FeCo2B (Pnma) by DFT-PBEsol => calculated electronic band gap 0.0 eV
NbVRu2 (P4/mmm) by BLYP => D(E) averaged from about 0.4 eV below to about 0.4 eV above EF 0.915 states/eV per atom
SrPtO3 (R-3), (11-20) surface, 5.5 Å film by DFT (r2SCAN) => γ_surf 1.2 J m⁻²
CrPO5, nanosheet by mBEEF => maximum spin magnetic moment on a single atom 1.150 μ_B
Sr2Ga3 (100) surface (Fdd2), 15.6 Å slab by PBEsol+D3(BJ) (remark: doubtful: it includes the strain energy of another functional's geometry) => γ_surf 1.0 J m⁻²
Sr2Rh5Zn5 (Pmmm), neutral vacancy on the zinc sublattice (next to 4 Rh and 4 Zn), 24 atoms per supercell by DFT-PBEsol => D(E) averaged from about 0.4 eV below to about 0.4 eV above EF 0.722 states/eV per atom
Pt3Se4Te2, Bi substituting for Pt (next to 3 Se and 3 Te) in a sheet, 1 in 9 by hybrid DFT (HSE06) (remark: doubtful) => electron affinity 4.5 eV
Cd3Zn5Se4Te4 (R3m) by DFT (r2SCAN) => unit-cell parameter a 4.275 Å, unit-cell parameter c 84.69 Å
Hf4C2AsS (P-6m2), arsenic-site antimony, sublattice concentration 1/4 by HISS => D(E) averaged from about 0.4 eV below to about 0.4 eV above EF 0.245 states/eV per atom
Au3Ag6In2, thin (001)-oriented layer, ~10 Å thick, indexed on the ordered crystal's axes, outermost Ag replaced by Bi by DFT-PBEsol (remark: doubtful) => D(E) averaged from about 0.2 eV below to about 0.2 eV above EF 0.293 states/eV per atom
CdSnSb2 (I-42d) by GAM => calculated electronic band gap 0.0 eV
TiPdNiAu (100) surface (I-4m2), 7.7 Å slab by optB86b-vdW => D(E) averaged from about 0.2 eV below to about 0.2 eV above EF 0.934 states/eV per atom